{"compound": "SiO2-BaO-GeO2 glass (molar ratio 88:6:6)", "method": "r²SCAN", "remark": "a learned potential made the glass", "static dielectric constant ε_0": 4.67}
{"compound": "Se78Ge15In7 glass", "method": "r²SCAN", "remark": "a learned potential made the glass", "static dielectric constant ε_0": 10.4}